Computed values

Nb₄V₂Si₅ (Ibam), (101) slab by r2SCAN -> surface energy γ 2.31 J/m2
beta-NaMnO₂ by r2SCAN+U -> mass density 4.23 g/cc, decomposition energy ΔEd (compound minus competing phases) -65 meV per atom [expt.: density 4.2 g/cm³ (β)]
Fe₆Ga₂Al (C2/m) by r2SCAN -> total magnetic moment per atom 1.68 μ_B/atom
Ti8AlC4 (I4/m) by r2SCAN -> total magnetic moment per atom 0.00 μ_B/atom
Ba₄P₂O (I4/mmm) by r2SCAN+rVV10 -> mass density 4.75 g/cc, decomposition energy ΔEd (compound minus competing phases) 12 meV per atom, cohesive energy Ec 4.40 eV/atom
CsCl-type ThTe by r2SCAN+rVV10 -> mass density 10.50 g/cc, decomposition energy ΔEd (compound minus competing phases) -93 meV per atom, cohesive energy Ec 5.71 eV/atom, density of states at the Fermi level 0.42 per eV per atom [expt.: density 10.61 g/cm³ (CsCl type, X-ray density)]
rock salt PbPo by derived from the RPA on a second structure type (on r2SCAN's orbitals) -> absolute value of the energy difference with respect to the sphalerite-type structure in the random-phase approximation 315 meV per atom
KClO4 (Pnma) by r2SCAN -> formation energy -0.74 eV/atom [expt.: formation enthalpy -433.75 kJ/mol (298.15 K)]
LaRuSn₂ (Cmcm) by r2SCAN -> modulus of elasticity in shear 37.3 GPa, elastic modulus (E) 98 GPa
AgCdAlTe₃ (C222₁) by r2SCAN+rVV10 -> mass density 5.52 g/cc, decomposition energy ΔEd (compound minus competing phases) 4 meV per atom, cohesive energy Ec 3.06 eV/atom
Ni₃CdGe₂ (P6/mmm) by r2SCAN -> modulus of elasticity in shear 62 GPa, elastic modulus (E) 163 GPa
Mo₆ZnSi (Pm-3), (111) slab by r2SCAN -> work function φ 4.01 eV
Co₈Zn (I4/mmm), (100) slab by r2SCAN -> surface energy γ 2.44 J/m2
MgZnSeS (P3m1) by r2SCAN+rVV10 -> modulus of elasticity in shear 23 GPa, elastic modulus (E) 61 GPa
Sc3AsSe3 (I4132), no spin by r2SCAN+rVV10 -> mass density 4.62 g/cc, cohesive energy Ec 5.26 eV/atom
Ti₄AlGe₆Si (Pmm2) by r2SCAN -> total magnetic moment per atom 0.00 μ_B/atom
MnFeSi₂ (P2₁) by r2SCAN+DMFT at 600 K with a fixed double counting, paramagnetic -> DMFT-calculated electronic gap of the paramagnet 0.0 eV, largest equal-time local moment ⟨m_z²⟩^(1/2) from dynamical mean-field theory (DMFT) 1.85 μ_B, maximum persistent local magnetic moment along one axis in the paramagnetic state (DMFT) 0.47 μ_B
CoTe (P6₃/mmc) by r2SCAN -> mass density 8.30 g/cc, decomposition energy ΔEd (compound minus competing phases) 86 meV per atom, cohesive energy Ec 3.54 eV/atom, density of states at the Fermi level 0.31 per eV per atom [expt.: density 8.77 g/cm³ (B8)]
Li₄Fe₃GaO₈ (P-4m2) by r2SCAN+U -> formation energy -2.02 eV/atom
Cu₂MgSiS₄ (Pmn2₁) by r2SCAN -> total magnetic moment per atom 0.00 μ_B/atom
Rb₂TeS₄ (C2) by AFQMC on cohesion (against r2SCAN+rVV10) -> ΔE_coh (AFQMC − DFT) -0.08 eV/atom
K₂Ca₃I₈ (C2/m) by QSGW with the vertex -> quasiparticle band gap from QSGW including vertex corrections 6.65 eV, lowest direct QP bandgap (QSGW incl. vertex correction) 6.69 eV
KPN₂ (I-42d) by HSE06 -> calculated min. direct gap 5.27 eV
Ba₄Bi₂O₉ (P-1), (01-1) slab by r2SCAN (remark: may be polar) -> surface energy γ 0.66 J/m2
Gd₂Ni₈P (Amm2) by r2SCAN -> volume per atom 13.7 Å^3/atom
ThS (Fm-3m), compare: mixture by PBEsol against the same mixture relaxed again -> PBEsol energy relative to the mixture of competing phases -174 meV per atom
Hg2Cd2ZnTe5 (Cm) by r2SCAN+rVV10 -> volume per atom 33.2 Å^3/atom
CaAg (Cmcm) by r2SCAN -> modulus of elasticity in shear 15 GPa, elastic modulus (E) 40 GPa
Ti₁₀CrSb₅ (I422) by r2SCAN -> modulus of elasticity in shear 65 GPa, elastic modulus (E) 165 GPa
Mn4SiO4(TeO3)Cl2 (P21/m) by r2SCAN+U+rVV10 -> maximum local magnetic moment 4.24 μ_B, magnetization 0.00 T, lowest energy among non-FM spin configurations, referenced to FM -25 meV per magnetic atom
Cu₂CdSnTe₂S₂ (C2) by r2SCAN+rVV10 -> volume per atom 25.0 Å^3/atom
CaLaCrTiO₆ (Pc) by the RPA on the spins' coupling (on r2SCAN+U's orbitals) -> FM stabilisation energy in the random-phase approximation (RPA) -8 meV per magnetic atom